DFT results

a-SiO2 (4.1 F/nm²), surface O atom (bonded to Si, and to C of the adsorbate; 0.9 Å below the adsorbate-free surface's top heavy atom) beside reacted acetone (inserted into a surface Si-O bond), at a coverage of 0.69/nm² by PBEsol ΔSCF on r2SCAN+rVV10 geometries (remark: its lab check passed, but had no case like this; one small patch, and a learned potential made the glass; the surface is metastable, as it has a lower form; other products may be lower) => O 1s XPS binding energy referred to the vacuum level of the surface before adsorption and calibrated to a single measured peak 538.39 eV, E_B(O 1s) − E_B(substrate O 1s) -0.39 eV
hydroxylated (-111) surface of monoclinic HfO2 with 2.3 terminal and 2.3 bridging OH groups per nm², surface O atom (bonded to Hf, and to Hf of the adsorbate; accepting an H bond from O; level with the adsorbate-free surface's top heavy atom) beside the adsorbed product of the step O-Hf(NMe2)3* → O-HfH(NMe2)2* + MeN=CH2 (earlier: Hf(NMe2)4 binds at O-H and loses NMe2 as HNMe2), at a coverage of 0.76/nm² by PBEsol ΔSCF on r2SCAN+rVV10 geometries (remark: its lab check passed, but had no case like this; the product may have lower forms) => O 1s XPS binding energy referred to the vacuum level of the surface before adsorption and calibrated to a single measured peak 535.27 eV, E_B(O 1s) − E_B(substrate O 1s) -0.08 eV
α-Al2O3 (0001) (hydroxylated, bridging OH: 15.3 nm⁻²), surface O atom (bonded to 2 Al, and to Si of the adsorbate; 0.1 Å above the adsorbate-free surface's top heavy atom; one of 2 alike) beside the adsorbed product of the step O-H* + O-SiMe2(NMe2)* → (O)2SiMe2* + HNMe2 (earlier: SiMe2(NMe2)2 binds at O-H and loses NMe2 as HNMe2), at a coverage of 0.73/nm² by HSE06 ΔSCF on r2SCAN+rVV10 geometries (remark: its lab check passed, but had no case like this; the product may have lower forms) => O 1s XPS binding energy referred to the vacuum level of the surface before adsorption and calibrated to a single measured peak 534.63 eV, E_B(O 1s) − E_B(substrate O 1s) 0.47 eV